Calculated properties

grain boundary diffusion of Ge along the Σ5 (210)[001] symmetric tilt grain boundary in fcc Ir; PBEsol (remark: the same calculation in r2SCAN missed its lab check); energy of the segregated solute minus that at its most stable site in bulk Ir: -1.26 eV